crystal, symmetry, system, theory, remark, energy of formation [eV]
ZrIr2Pd, P4/mmm, "Pd_Zr⁰, supercell size: 32 atoms, reference: pure elements", HSE06, doubtful: it includes the strain energy of another functional's geometry, 4.98
Sr3Ca3As4P2, P-62m, "neutral P vacancy, 36-atom cell, from the pure elements", rSCAN, doubtful: it includes the strain energy of another functional's geometry, 2.18
Ag8Cu, P-3m1, "Cu_i⁰, Ag-rich limit, 36-atom supercell", PET-OMat-S (machine-learned potential), -, 0.89
In2AsSb, P1, "neutral Sb vacancy (site 1 of 2), 32-atom cell, from the pure elements", WC, doubtful: it includes the strain energy of another functional's geometry, 2.29